formula	symmetry	system	theory	remark	net magnetic moment μ [μB per atom]
Fe2NiP	I-4	(100) surface, 8.9 Å film	DFT (r2SCAN)	-	1.36
BaSrTiRuO6	F-43m	-	AM05	-	0.19
Ru4FeIr4(1 1 0) slab	I4/mmm	11.3 Å thick layer	r2SCAN+rVV10	-	0.34
GdRu4Sn6	I-42m	-	HISS	-	0.55
VPt2S3Se3	Cm	-	HSE06+D3(BJ)	-	0.11
Li3SmBi2(11-20) slab	P-3m1	9.4 Å thick layer	DFT (PBEsol)	-	0.91
MnIr2Al4	-	(0001)-cut slab, ≈13-Å-thick layer with the outermost Al substituted by In, indices in the ordered crystal's lattice basis	DFT-LDA	-	0.44
UIrSn	P-62m	-	PBEsol+SOC	-	0.59
LaUAs2(1 1 0) slab	P4/mmm	11.8 Å thick layer	DFT (PBEsol)	-	0.63
In2MnTeO8(1 0 0) slab	Cmmm	9.9 Å thick layer	LDA+U	-	0.14
Co3PdNi2(11-20) slab	P-6m2	6.3 Å thick layer	DFT (PBEsol)	-	1.21
CoPtNi2Al2(1 1 0) slab	P4mm	4.0 Å thick layer	hybrid DFT (HSE06)	doubtful: the cells may be in different spin or electronic states, so their differences needn't come from the stated change	0.48
Co4PdPt3	Cm	-	DFT (r2SCAN)	-	1.21
β-FeB	Pnma	(001) surface, 4.0 Å film	DFT-LDA	-	0.97
YNi2Ge	-	(10-10)-cut slab, ≈10-Å-thick layer with the outermost Ni substituted by Co, indices in the ordered crystal's lattice basis	hybrid DFT (HSE06)	-	0.22
MnCo5Zn2	I4/mmm	(100) surface, 4.0 Å film	hybrid DFT (HSE06)	-	1.62
praseodymium orthoarsenate (PrAsO4)	I4_1/a	(0 0 1) facet, 11.5 Å thick layer	PBEsol+SOC	-	0.32
BaRhPdSb2	-	(100)-cut slab, ≈9-Å-thick layer with the outermost Rh substituted by Co, indices in the ordered crystal's lattice basis	hybrid DFT (HSE06)	-	0.18
Na3SbCo2O6(0 1 0) slab	C2/m	13.6 Å thick layer	hybrid DFT (HSE06)	-	0.50
TiAgIn(1 0 0) slab	C2/m	21.4 Å thick layer	HSE12	-	0.52
Mn3Fe4	C2/m	-	DFT-LDA	-	1.44
TaCo4Ga3(1 0 0) slab	I4/mmm	4.1 Å thick layer	r2SCAN+rVV10	-	0.50
Li6LaCeBi4	C2/m	-	hybrid DFT (HSE06)	-	0.08
TiCo3	-	(0001)-cut slab, about 8 Å thick, with platinum in place of the outermost titanium	DFT-LDA	-	0.87
IrNi5(0 1 0) slab	Cm	6.4 Å thick layer	DFT (r2SCAN)	-	0.84
BaGdO2	R-3m	-	DFT (PBEsol)	-	1.71
MgPd2Cu	-	(110)-cut slab, about 11 Å thick, with manganese in place of the outermost copper	DFT (r2SCAN)	-	0.46
Co3Pt2Ni3	Pmmm	-	OFR2	-	1.07
Co5Ni	P-62m	(10-10) surface, 11.1 Å film	DFT (PBEsol)	-	1.51
Mo2W2ReS9Te	Cm	-	HSEsol	-	0.07
Fe4Co4SiGe3	Pm	-	DFT (PBEsol)	-	0.82
Mn4VFeAl2	P4/mmm	-	WC	doubtful	0.63